low-density a-InGaZnO4 (ρ = 5.53 g/cm³), O atom (bonded to 3 Ga at 1.88 to 1.92 Å), pristine, quenched model 7 / r2SCAN with semicore states (remark: such values missed their lab check; a learned potential made the glass) / quadrupole coupling C_Q of ¹⁷O: 5.47 MHz